Calculated properties

ZnBeTe2 (space group Cm) by r2SCAN+rVV10 => 11 component of the elastic stiffness tensor in Voigt notation 111 GPa, 12 component of the elastic stiffness tensor in Voigt notation 24.9 GPa, 13 component of the elastic stiffness tensor in Voigt notation 33.0 GPa, 22 component of the elastic stiffness tensor in Voigt notation 104 GPa, 23 component of the elastic stiffness tensor in Voigt notation 38.3 GPa, 33 component of the elastic stiffness tensor in Voigt notation 100 GPa
YMn2AlO2(BO3)2 (space group Pc) by r2SCAN+U => Y 4d PDOS per atom integrated over occupied states 1.2, barycentre of the filled part of the Y 4d band referenced to the valence band edge Ev -4.51 eV, Mn 3d PDOS per atom integrated over occupied states 5.2, barycentre of the filled part of the Mn 3d band referenced to the valence band edge Ev -2.52 eV, Al 3p PDOS per atom integrated over occupied states 0.7, barycentre of the filled part of the Al 3p band referenced to the valence band edge Ev -5.31 eV
NaAg2Cl4 (space group Imma) by r2SCAN+rVV10 => principal EFG component Vzz at the Na site -0.44 ×10²¹ V/m², ηQ(Na) 1, magnitude of the Na quadrupole coupling constant 1.12 MHz, highest pure quadrupole resonance frequency of sodium 0.643 MHz
AlZrSbO6 (space group P42nm) by r2SCAN => electron effective mass 0.97 m_0
elpasolite Cs2NaMoCl6 by r2SCAN+U+rVV10 => cell volume per atom 27.9 Å^3/atom
TaP2O7 (space group P21) by r2SCAN shifted to the HSE06 gap => calculated absorption onset relative to the band gap 0.11 eV, direct absorption onset at α = 10 μm⁻¹ 2.09 eV, 589 nm absorption coefficient due to k-conserving transitions 12 per μm, η_max of an ideal 0.5 μm thick solar cell (direct transitions only) 18.0 %
Sc3Zn2Al2 (space group C2/m) by r2SCAN => ħω_p 2.81 eV, rms electron group velocity at EF 3.79 ×10⁵ m/s, ρ0λ product 24.7 ×10⁻¹⁶ Ω m², min. plasma freq. 2.57 eV, maximum Drude plasma frequency 3.01 eV, product of bulk resistivity and mean free path (ρ0λ) along the optimal axis 21.8 ×10⁻¹⁶ Ω m²
MgPdAuIn (space group F-43m), 197Au Mössbauer spectrum by r2SCAN => QS(Au) 0.00 mm/s
Au2GaAl (space group P21/c) by r2SCAN => mean Bader basin volume V_Bader of Au 25.8 Å³, mean Bader basin volume V_Bader of Ga 16.4 Å³, mean Bader basin volume V_Bader of Al 7.0 Å³
TeSe3O (space group P1) by r2SCAN+rVV10 => Te 5s PDOS per atom integrated over occupied states 1.6, barycentre of the filled part of the Te 5s band referenced to the valence band edge Ev -10.33 eV, Te 5p PDOS per atom integrated over occupied states 2.5, barycentre of the filled part of the Te 5p band referenced to the valence band edge Ev -4.22 eV, Se 4p PDOS per atom integrated over occupied states 4.0, barycentre of the filled part of the Se 4p band referenced to the valence band edge Ev -2.41 eV
Sr2Co3O8 (space group P-1) by r2SCAN+U => enthalpy of formation -1.68 eV atom⁻¹
C6H15BrN3NaO3 (space group P31c) by r2SCAN+rVV10 => H 1s PDOS per atom integrated over occupied states 0.6, barycentre of the filled part of the H 1s band referenced to the valence band edge Ev -5.36 eV, Br 4p PDOS per atom integrated over occupied states 5.6, barycentre of the filled part of the Br 4p band referenced to the valence band edge Ev -0.90 eV
C9H20Br4ClN (space group I-4) by r2SCAN+rVV10 => Br 4p PDOS per atom integrated over occupied states 5.0, barycentre of the filled part of the Br 4p band referenced to the valence band edge Ev -2.05 eV, Cl 3p PDOS per atom integrated over occupied states 5.6, barycentre of the filled part of the Cl 3p band referenced to the valence band edge Ev -0.51 eV
BaRhSb2 (space group Cmcm) by r2SCAN+rVV10 => width of the hyperbolic region 0.00 eV, average interband dielectric loss factor ε″ over the 800–2500 nm band 24
C20H26CuN4O8 (space group P-1) by r2SCAN+rVV10 => C 2p PDOS per atom integrated over occupied states 2.7, barycentre of the filled part of the C 2p band referenced to the valence band edge Ev -5.90 eV, O 2p PDOS per atom integrated over occupied states 4.7, barycentre of the filled part of the O 2p band referenced to the valence band edge Ev -4.86 eV
VO(SO4)·5H2O (space group Pmn21) by r2SCAN+U+rVV10 => me*[001] 34 m_0, electron effective mass along a 36 m_0